Within DFT-r2SCAN, In4GaAlN6 (#143) (+1.5% shear strain between [11-20] and [1-100]) is found to have a calculated band-gap energy of 0.76 eV.
Within HISS, Ti2W10Al3Cu (#42) (+3% biaxial strain in the (001) plane) is found to have a calculated band-gap energy of 0.00 eV.
Pb6Mg2TeSSe6 (#107) (on the lattice of Pb6Cd2TeSSe6) was studied in DFT-HSE06, where its calculated band-gap energy equals 0.66 eV.
Within DFT-HSE06, VSnO4 (Pmc21) is found to have a calculated band-gap energy of 2.66 eV.
Within HSE06+D3(BJ), CrIrTe (#63) (at 2 GPa) is found to have a calculated band-gap energy of 0.00 eV.
Within HSE06+D3, C4F6 (#166) (at 6 GPa) is found to have a calculated band-gap energy of 7.37 eV.
Within DFT-HSE06, CaHgSn (#194) (on the lattice of CaZnSn) is found to have a calculated band-gap energy of 0.00 eV.
Sb2AsTe (C2/m) (+1.5% shear strain between [010] and [100]) was studied in DFT (LDA), where its calculated band-gap energy equals 0.00 eV.